DFT results

## amorphous SiO₂ (OH/Si = 1/6, modeled as Si₃₆O₇₅H₆), reaction Si-O + H2O → Si-OH + H-O of one molecule with one Si-O bond, one representative site, d(Si–O) = 1.62 Å, ∠Si–O–Si = 142°, attacked Si bound to 4 O, leaving O to 2 Si
transition-state theory on r2SCAN+rVV10 results
remark: not checked against measurements; the glass is a bond-switching model; no tunnelling or back reaction
common logarithm of the preexponential factor A in s⁻¹ (T = 25 °C, zero-point contribution included): 13.8
log10 of the rate constant in s⁻¹ from the pre-reaction complex at 400 °C: -1.3
log₁₀ of the pseudo-first-order rate constant per bond in s⁻¹, in equilibrium with gas at 1 bar and 400 °C: -3.7
common logarithm of the preexponential factor A in s⁻¹ (T = 400 °C, zero-point contribution included): 12.7
log10 of the rate constant in s⁻¹ from the pre-reaction complex at 900 °C: 4.3
log₁₀ of the pseudo-first-order rate constant per bond in s⁻¹, in equilibrium with gas at 1 bar and 900 °C: 0.1

## borophosphosilicate glass with three B and two P to 14 Si (modelled as Si28B6P4O75), reaction B-O + HF → B-F + H-O of one molecule with one B-O bond, at one 1.36 Å bond picked for a low transition state, with the attacked B bonded to 3 O, and the leaving O to 1 B and 1 Si at an angle of 139° to the bond
transition-state theory on r2SCAN+rVV10 results
remark: not checked against measurements; the glass is a bond-switching model; the attacked bond doesn't fully break; no tunnelling or back reaction
common logarithm of the preexponential factor A in s⁻¹ (T = 900 °C, zero-point contribution included): 12.8

## organosilicate glass (SiCOH) with 25% of its bridges as Si-CH₂-Si (Si₃₂C₁₆O₄₈H₃₂ model), reaction Si-C + H2O → Si-OH + H-C of one molecule with one Si-C bond, for one representative 1.86 Å Si–C bond, attacked Si coordinated by 2 O and 2 C, leaving C by 2 H and 2 Si, at 108°, 110° and 118° to the breaking bond
transition-state theory on r2SCAN+rVV10 results
remark: not checked against measurements; the glass is a bond-switching model; no tunnelling or back reaction
common logarithm of the preexponential factor A in s⁻¹ (T = 900 °C, zero-point contribution included): 12.1

## silicon (amorphous, hydrogenated, 10 at.% H, cell formula H₁₂Si₁₀₈), reaction Si-H + H2 → Si-H + H2 of one molecule with one Si-H bond, at one 1.49 Å bond picked as typical, with the attacked Si bonded to 1 H and 3 Si, and the leaving H to 1 Si
transition-state theory on r2SCAN+rVV10 results
remark: not checked against measurements; a learned potential made the glass; other bonds change too; no tunnelling or back reaction
common logarithm of the preexponential factor A in s⁻¹ (T = 25 °C, zero-point contribution included): 13.4
log10 of the rate constant in s⁻¹ from the pre-reaction complex at 400 °C: -4.5
common logarithm of the preexponential factor A in s⁻¹ (T = 400 °C, zero-point contribution included): 12.6
log10 of the rate constant in s⁻¹ from the pre-reaction complex at 900 °C: 2.5
common logarithm of the preexponential factor A in s⁻¹ (T = 900 °C, zero-point contribution included): 12.3